| crystal | space group | theory | remark | ΔEf [eV/atom] |
|---|---|---|---|---|
| TiV₂CN₂ | P3m1, No. 156 | BEEF-vdW | - | -0.79 |
| HfZrS₃Te | P3m1, No. 156 | LAK | doubtful: it includes the strain energy of another functional's geometry | -1.57 |
| NbTi₅C₃N₃ | P4mm, No. 99 | HSE06 | - | -1.37 |
| SbSO3F | P21/m | LDA | - | -1.54 |